Relaxed structures from a DFT study of interstitial W at the 90° Shockley partial in Si (Fd-3m)

They can include metastable forms and reference structures, such as a clean host or a free molecule. Learned potentials proposed many of the starting structures, and made any amorphous part.

The defect in the dipole's cell (Si576W, charge +2, net moment 0.8 μB), relaxed in r2SCAN:
577
Lattice="18.8433 -18.9121 -0.0004 21.0148 18.9121 -0.0003 0 0 15.3992" pbc="T T T"
Si 16.445 -12.993 0.041
Si 23.078 -12.989 0.045
Si 18.663 -12.204 0.037
Si 25.252 -12.156 0.038
Si 11.924 -9.844 0.027
Si 7.476 -6.651 0.049
Si 9.707 -5.786 0.045
Si 30.696 3.431 0.044
Si 30.704 5.846 0.023
Si 32.951 6.666 0.041
Si 26.251 9.067 0.001
Si 28.491 9.863 0.027
Si 15.179 12.15 0.032
Si 21.757 12.213 0.037
Si 17.349 12.993 0.037
Si 23.971 13.002 0.047
Si 21.001 -16.15 0.099
Si 16.544 -15.352 0.08
Si 9.698 -3.37 0.067
Si 31.832 -3.079 0.112
Si 5.071 -2.746 0.106
Si 35.345 2.742 0.096
Si 8.643 2.897 0.13
Si 4.336 3.569 0.101
Si 17.252 15.346 0.088
Si 23.873 15.362 0.089
Si 19.427 16.158 0.094
Si 37.947 -0.397 0.175
Si 2.479 0.404 0.188
Si 35.687 0.394 0.236
Si 4.737 -0.391 0.258
Si 9.09 0.619 0.532
Si 31.32 -0.913 0.707
Si 11.359 0.627 1.423
Si 29.031 -0.527 1.638
Si 15.743 -0.397 1.691
Si 24.655 0.419 1.74
Si 26.439 -3.574 1.824
Si 13.15 -3.474 1.823
Si 19.903 -3.542 1.83
Si 28.648 -2.86 1.787
Si 15.45 -2.743 1.819
Si 22.14 -2.736 1.825
Si 22.4 -0.384 1.772
Si 18.005 0.39 1.756
Si 18.282 2.739 1.815
Si 24.947 2.767 1.84
Si 11.771 2.909 1.783
Si 20.515 3.549 1.831
Si 13.986 3.594 1.802
Si 14.049 5.933 1.843
Si 15.286 -9.844 1.926
Si 21.944 -9.841 1.919
Si 28.516 -9.796 1.868
Si 17.52 -9.059 1.916
Si 24.141 -9.033 1.91
Si 30.736 -6.786 1.867
Si 17.557 -6.694 1.875
Si 24.165 -6.687 1.873
Si 13.085 -5.855 1.877
Si 19.792 -5.903 1.868
Si 26.372 -5.917 1.852
Si 27.23 3.533 1.9
Si 20.627 5.909 1.868
Si 27.315 5.9 1.903
Si 16.258 6.693 1.864
Si 22.857 6.705 1.88
Si 9.682 6.799 1.861
Si 16.285 9.036 1.905
Si 22.897 9.068 1.918
Si 11.9 9.808 1.867
Si 18.479 9.848 1.915
Si 25.127 9.855 1.93
Si 17.684 -16.144 2.014
Si 19.885 -15.349 2.014
Si 13.074 -13.028 1.976
Si 19.779 -12.992 1.968
Si 15.306 -12.219 1.961
Si 21.979 -12.197 1.963
Si 10.813 -9.023 1.956
Si 10.827 -6.618 1.958
Si 32.934 -6.033 1.978
Si 6.321 -5.883 1.979
Si 6.249 -3.511 2.017
Si 35.003 -2.775 2.025
Si 8.47 -2.648 2.027
Si 31.923 2.631 1.996
Si 5.434 2.77 2.036
Si 34.16 3.506 1.997
Si 7.564 3.662 2.041
Si 7.503 5.994 1.969
Si 29.58 6.634 1.962
Si 29.608 9.042 1.952
Si 18.446 12.204 1.958
Si 25.109 12.225 1.965
Si 20.644 13.001 1.967
Si 20.539 15.358 2.012
Si 22.736 16.154 2.021
Si 32.895 -3.712 2.065
Si 1.409 -0.399 2.105
Si 39.013 0.408 2.097
Si 34.619 -0.43 2.173
Si 5.807 0.423 2.205
Si 8.086 -0.311 2.39
Si 32.32 0.288 2.4
Si 12.374 -0.306 3.418
Si 25.711 -0.392 3.649
Si 27.977 0.344 3.561
Si 14.669 0.403 3.593
Si 29.639 -3.734 3.738
Si 25.419 -2.74 3.742
Si 12.028 -2.647 3.74
Si 19.079 -0.402 3.691
Si 21.33 0.41 3.704
Si 14.993 2.748 3.72
Si 17.217 3.529 3.743
Si 10.768 3.757 3.733
Si 18.633 -9.842 3.846
Si 25.222 -9.822 3.84
Si 20.849 -9.05 3.838
Si 14.166 -9.049 3.847
Si 27.419 -9.048 3.795
Si 14.197 -6.668 3.807
Si 20.882 -6.691 3.8
Si 27.422 -6.727 3.78
Si 29.639 -6.043 3.776
Si 16.452 -5.904 3.795
Si 23.096 -5.887 3.793
Si 16.554 -3.54 3.751
Si 23.199 -3.531 3.757
Si 18.816 -2.754 3.752
Si 28.371 2.677 3.786
Si 21.595 2.762 3.758
Si 23.849 3.558 3.769
Si 17.324 5.885 3.784
Si 23.96 5.921 3.804
Si 10.774 6.062 3.775
Si 12.994 6.737 3.772
Si 19.536 6.695 3.797
Si 26.208 6.703 3.829
Si 12.999 9.058 3.794
Si 19.573 9.054 3.835
Si 15.205 9.808 3.839
Si 21.786 9.851 3.846
Si 21.001 -16.15 3.947
Si 16.542 -15.351 3.928
Si 16.446 -12.991 3.892
Si 23.077 -12.99 3.894
Si 18.664 -12.204 3.887
Si 25.252 -12.157 3.888
Si 11.927 -9.848 3.878
Si 7.477 -6.65 3.897
Si 9.707 -5.785 3.895
Si 9.699 -3.369 3.917
Si 35.34 2.749 3.943
Si 30.704 3.377 3.897
Si 30.712 5.796 3.886
Si 32.942 6.664 3.895
Si 26.249 9.077 3.857
Si 28.492 9.863 3.879
Si 15.184 12.137 3.895
Si 21.759 12.212 3.885
Si 17.349 12.992 3.89
Si 23.973 13.002 3.895
Si 17.253 15.347 3.945
Si 23.877 15.362 3.937
Si 19.428 16.158 3.944
Si 31.776 -2.895 3.963
Si 5.073 -2.745 3.954
Si 37.94 -0.398 4.023
Si 2.487 0.406 4.032
Si 8.641 2.897 3.98
Si 4.337 3.569 3.95
Si 4.742 -0.39 4.105
Si 35.674 0.394 4.084
Si 31.309 -0.62 4.375
Si 9.088 0.619 4.381
Si 11.357 0.627 5.272
Si 29.057 -0.609 5.356
Si 15.745 -0.397 5.544
Si 22.402 -0.384 5.628
Si 18.009 0.389 5.613
Si 24.653 0.416 5.589
Si 11.77 2.909 5.633
Si 28.516 -9.796 5.718
Si 30.735 -6.782 5.712
Si 17.559 -6.691 5.726
Si 24.164 -6.691 5.722
Si 13.086 -5.854 5.727
Si 19.792 -5.901 5.72
Si 26.37 -5.922 5.702
Si 26.433 -3.583 5.671
Si 13.152 -3.473 5.673
Si 19.902 -3.541 5.683
Si 28.648 -2.897 5.653
Si 15.453 -2.743 5.671
Si 22.137 -2.735 5.679
Si 18.28 2.739 5.669
Si 24.957 2.76 5.686
Si 20.511 3.549 5.685
Si 27.252 3.507 5.705
Si 13.985 3.595 5.652
Si 14.048 5.934 5.695
Si 20.626 5.909 5.72
Si 27.327 5.883 5.742
Si 16.26 6.684 5.714
Si 22.855 6.706 5.732
Si 9.682 6.8 5.711
Si 11.9 9.812 5.715
Si 13.087 -13.015 5.824
Si 19.78 -12.991 5.818
Si 15.314 -12.208 5.812
Si 21.98 -12.198 5.813
Si 15.291 -9.837 5.776
Si 21.943 -9.842 5.769
Si 17.523 -9.055 5.766
Si 10.813 -9.022 5.804
Si 24.14 -9.036 5.76
Si 10.829 -6.617 5.807
Si 32.921 -5.994 5.807
Si 6.32 -5.881 5.827
Si 7.502 5.993 5.82
Si 29.589 6.636 5.8
Si 16.29 9.023 5.753
Si 29.608 9.041 5.802
Si 22.896 9.069 5.769
Si 18.481 9.845 5.764
Si 25.124 9.862 5.784
Si 18.452 12.201 5.806
Si 25.107 12.23 5.817
Si 20.648 13 5.815
Si 17.686 -16.142 5.862
Si 19.887 -15.348 5.862
Si 32.864 -3.661 5.869
Si 6.248 -3.509 5.867
Si 34.993 -2.765 5.872
Si 8.469 -2.647 5.878
Si 1.418 -0.398 5.947
Si 39.028 0.412 5.933
Si 31.953 2.656 5.85
Si 5.431 2.769 5.887
Si 34.174 3.524 5.856
Si 7.562 3.661 5.892
Si 20.547 15.357 5.858
Si 22.742 16.154 5.868
Si 34.622 -0.418 6.036
Si 5.804 0.423 6.056
Si 8.085 -0.31 6.241
Si 32.34 0.319 6.204
Si 12.372 -0.306 7.267
Si 28.053 0.325 7.344
Si 14.665 0.403 7.442
Si 19.088 -0.402 7.548
Si 25.76 -0.389 7.474
Si 27.42 -9.046 7.645
Si 20.887 -6.687 7.65
Si 27.425 -6.726 7.631
Si 29.644 -6.05 7.63
Si 16.454 -5.902 7.647
Si 23.101 -5.883 7.643
Si 29.654 -3.746 7.599
Si 16.556 -3.538 7.603
Si 23.209 -3.526 7.607
Si 18.819 -2.753 7.606
Si 25.431 -2.733 7.59
Si 12.027 -2.647 7.59
Si 21.344 0.409 7.563
Si 14.991 2.747 7.57
Si 28.389 2.671 7.608
Si 21.602 2.761 7.606
Si 17.214 3.53 7.596
Si 23.858 3.556 7.613
Si 10.768 3.758 7.583
Si 17.323 5.886 7.637
Si 10.774 6.063 7.625
Si 12.992 6.744 7.623
Si 19.534 6.696 7.648
Si 12.996 9.066 7.646
Si 16.453 -12.985 7.742
Si 23.076 -12.99 7.745
Si 18.669 -12.199 7.737
Si 25.251 -12.157 7.738
Si 11.929 -9.843 7.727
Si 18.637 -9.838 7.697
Si 25.222 -9.822 7.69
Si 14.168 -9.046 7.697
Si 20.852 -9.047 7.689
Si 14.199 -6.665 7.657
Si 7.476 -6.647 7.746
Si 9.707 -5.785 7.744
Si 30.719 3.395 7.734
Si 30.714 5.809 7.731
Si 23.964 5.919 7.652
Si 26.213 6.695 7.666
Si 32.946 6.671 7.742
Si 19.573 9.056 7.686
Si 26.251 9.072 7.701
Si 15.204 9.811 7.674
Si 21.785 9.853 7.697
Si 28.49 9.869 7.723
Si 15.185 12.139 7.712
Si 21.758 12.214 7.737
Si 17.352 12.991 7.732
Si 23.972 13.005 7.748
Si 20.996 -16.15 7.799
Si 16.555 -15.345 7.781
Si 9.698 -3.37 7.766
Si 31.789 -2.9 7.802
Si 5.072 -2.745 7.806
Si 35.36 2.759 7.791
Si 8.642 2.897 7.83
Si 4.333 3.568 7.802
Si 17.262 15.344 7.777
Si 23.875 15.364 7.789
Si 19.435 16.158 7.786
Si 37.974 -0.394 7.862
Si 2.479 0.405 7.885
Si 35.733 0.408 7.909
Si 4.737 -0.39 7.957
Si 31.331 -0.621 8.161
Si 9.087 0.62 8.232
Si 11.357 0.627 9.122
Si 29.094 -0.59 9.196
Si 15.741 -0.397 9.392
Si 24.72 0.409 9.439
Si 26.451 -3.571 9.521
Si 13.15 -3.473 9.523
Si 19.913 -3.538 9.535
Si 28.667 -2.877 9.502
Si 15.45 -2.743 9.52
Si 22.152 -2.731 9.532
Si 22.444 -0.383 9.479
Si 18.003 0.391 9.459
Si 18.28 2.739 9.518
Si 24.968 2.759 9.527
Si 11.77 2.909 9.483
Si 27.257 3.506 9.528
Si 13.984 3.596 9.502
Si 20.513 3.55 9.53
Si 14.048 5.935 9.543
Si 15.294 -9.834 9.626
Si 21.946 -9.84 9.619
Si 28.517 -9.794 9.568
Si 17.526 -9.052 9.617
Si 24.143 -9.031 9.611
Si 30.735 -6.772 9.572
Si 17.563 -6.688 9.577
Si 24.17 -6.685 9.572
Si 32.938 -6.028 9.636
Si 13.086 -5.853 9.577
Si 19.797 -5.898 9.571
Si 26.376 -5.912 9.552
Si 20.627 5.91 9.569
Si 27.329 5.882 9.581
Si 16.257 6.694 9.563
Si 22.857 6.706 9.578
Si 29.584 6.654 9.635
Si 9.682 6.801 9.562
Si 16.285 9.036 9.6
Si 22.897 9.069 9.618
Si 29.605 9.051 9.646
Si 11.899 9.82 9.572
Si 18.479 9.849 9.614
Si 25.127 9.856 9.63
Si 17.681 -16.142 9.72
Si 19.883 -15.348 9.719
Si 13.092 -13.009 9.67
Si 19.78 -12.991 9.67
Si 15.318 -12.205 9.661
Si 21.98 -12.196 9.664
Si 10.813 -9.02 9.653
Si 10.828 -6.617 9.658
Si 6.32 -5.882 9.678
Si 32.907 -3.712 9.672
Si 6.248 -3.51 9.718
Si 35.013 -2.771 9.705
Si 8.469 -2.647 9.728
Si 31.962 2.669 9.677
Si 5.432 2.77 9.737
Si 34.179 3.532 9.701
Si 7.563 3.663 9.742
Si 7.502 5.995 9.67
Si 18.447 12.204 9.655
Si 25.108 12.226 9.667
Si 20.644 13.003 9.666
Si 20.541 15.36 9.709
Si 22.738 16.155 9.721
Si 1.412 -0.397 9.806
Si 34.683 -0.418 9.838
Si 39.019 0.411 9.795
Si 32.437 0.337 9.92
Si 5.803 0.423 9.906
Si 8.084 -0.311 10.091
Si 12.371 -0.305 11.117
Si 28.151 0.338 11.247
Si 25.829 -0.385 11.342
Si 14.665 0.404 11.292
Si 25.456 -2.723 11.445
Si 12.026 -2.647 11.44
Si 19.085 -0.402 11.388
Si 21.34 0.409 11.393
Si 14.992 2.748 11.419
Si 28.382 2.689 11.438
Si 17.215 3.534 11.444
Si 10.768 3.757 11.433
Si 18.636 -9.84 11.547
Si 25.226 -9.817 11.54
Si 14.167 -9.047 11.546
Si 20.853 -9.045 11.539
Si 27.423 -9.04 11.495
Si 14.198 -6.666 11.507
Si 20.892 -6.685 11.501
Si 27.431 -6.718 11.48
Si 29.641 -6.014 11.488
Si 16.453 -5.902 11.495
Si 23.109 -5.877 11.493
Si 29.666 -3.697 11.464
Si 16.554 -3.539 11.451
Si 23.228 -3.52 11.459
Si 18.816 -2.753 11.451
Si 21.601 2.762 11.451
Si 30.69 3.427 11.537
Si 23.857 3.556 11.451
Si 17.322 5.89 11.485
Si 23.963 5.919 11.498
Si 10.774 6.062 11.474
Si 12.993 6.74 11.472
Si 19.535 6.697 11.497
Si 26.215 6.689 11.51
Si 12.998 9.062 11.494
Si 19.572 9.056 11.535
Si 15.203 9.817 11.53
Si 21.785 9.853 11.546
Si 21.002 -16.149 11.65
Si 16.536 -15.351 11.64
Si 16.448 -12.991 11.592
Si 23.079 -12.988 11.595
Si 18.665 -12.202 11.589
Si 25.253 -12.153 11.589
Si 11.929 -9.844 11.577
Si 7.476 -6.649 11.598
Si 9.707 -5.785 11.594
Si 9.697 -3.37 11.617
Si 31.85 -2.965 11.592
Si 35.331 2.748 11.648
Si 30.711 5.828 11.559
Si 32.946 6.669 11.588
Si 26.251 9.068 11.551
Si 28.49 9.866 11.574
Si 15.182 12.147 11.569
Si 21.757 12.214 11.586
Si 17.349 12.995 11.586
Si 23.971 13.002 11.597
Si 17.255 15.35 11.631
Si 23.873 15.362 11.639
Si 19.43 16.161 11.641
Si 5.071 -2.746 11.656
Si 37.949 -0.393 11.726
Si 2.482 0.406 11.738
Si 8.641 2.897 11.679
Si 4.337 3.57 11.652
Si 31.495 -0.687 11.795
Si 4.738 -0.391 11.808
Si 35.689 0.397 11.776
Si 9.087 0.619 12.082
Si 11.356 0.627 12.972
Si 29.454 -0.437 13.055
Si 15.743 -0.397 13.24
Si 24.676 0.417 13.243
Si 22.414 -0.385 13.314
Si 18.006 0.391 13.305
Si 11.771 2.909 13.332
Si 28.518 -9.795 13.417
Si 30.734 -6.777 13.412
Si 17.556 -6.695 13.425
Si 24.191 -6.663 13.421
Si 13.085 -5.854 13.427
Si 19.791 -5.904 13.418
Si 26.405 -5.875 13.4
Si 13.15 -3.474 13.373
Si 19.903 -3.543 13.379
Si 26.525 -3.519 13.366
Si 15.45 -2.743 13.369
Si 22.14 -2.735 13.371
Si 28.744 -2.727 13.37
Si 18.282 2.741 13.366
Si 24.953 2.762 13.373
Si 20.516 3.55 13.379
Si 27.243 3.498 13.366
Si 13.985 3.595 13.351
Si 14.049 5.934 13.393
Si 20.627 5.91 13.418
Si 27.32 5.876 13.434
Si 16.257 6.694 13.414
Si 22.858 6.705 13.427
Si 9.683 6.8 13.411
Si 11.901 9.815 13.416
Si 13.067 -13.042 13.52
Si 19.783 -12.988 13.519
Si 15.301 -12.226 13.51
Si 21.984 -12.19 13.513
Si 15.283 -9.849 13.475
Si 21.954 -9.831 13.468
Si 17.518 -9.062 13.466
Si 10.812 -9.023 13.502
Si 24.153 -9.016 13.459
Si 10.827 -6.618 13.507
Si 32.931 -6.017 13.503
Si 6.32 -5.883 13.529
Si 32.903 -3.691 13.528
Si 31.868 2.631 13.45
Si 7.503 5.994 13.519
Si 29.578 6.639 13.477
Si 16.285 9.037 13.453
Si 29.605 9.045 13.501
Si 22.897 9.068 13.467
Si 18.479 9.848 13.464
Si 25.127 9.855 13.479
Si 18.447 12.204 13.505
Si 25.108 12.225 13.516
Si 20.643 13.002 13.516
Si 17.687 -16.142 13.565
Si 19.888 -15.346 13.565
Si 6.247 -3.511 13.568
Si 35.01 -2.759 13.569
Si 8.468 -2.647 13.578
Si 39.017 0.411 13.646
Si 5.434 2.77 13.587
Si 34.132 3.484 13.574
Si 7.564 3.662 13.591
Si 20.539 15.359 13.561
Si 22.736 16.154 13.571
Si 1.411 -0.398 13.655
Si 34.622 -0.411 13.733
Si 32.331 0.284 13.699
Si 5.804 0.423 13.757
Si 8.084 -0.311 13.941
Si 12.373 -0.306 14.966
Si 14.667 0.403 15.14
W 30.272 0.911 15.062
Si 19.082 -0.402 15.237
Si 25.666 -0.423 15.172
Si 21.336 0.41 15.244
Si 27.882 0.385 15.227
Si 27.419 -9.048 15.344
Si 20.883 -6.692 15.347
Si 27.421 -6.727 15.329
Si 29.636 -6.052 15.331
Si 16.451 -5.904 15.344
Si 23.099 -5.889 15.339
Si 29.64 -3.74 15.289
Si 16.553 -3.54 15.3
Si 23.2 -3.535 15.299
Si 18.815 -2.754 15.3
Si 25.43 -2.767 15.279
Si 12.027 -2.647 15.289
Si 14.993 2.747 15.268
Si 21.602 2.762 15.302
Si 17.216 3.533 15.293
Si 23.859 3.557 15.308
Si 10.769 3.758 15.283
Si 17.323 5.889 15.335
Si 23.963 5.919 15.35
Si 10.775 6.063 15.324
Si 12.994 6.74 15.321
Si 19.535 6.696 15.346
Si 12.999 9.062 15.342
Si 18.633 -9.843 15.395
Si 25.222 -9.821 15.389
Si 14.165 -9.051 15.395
Si 20.849 -9.05 15.387
Si 14.197 -6.668 15.356
Si 28.291 2.752 15.352
Si 26.214 6.689 15.365
Si 19.572 9.056 15.385
Si 15.202 9.819 15.383
Si 21.785 9.852 15.396
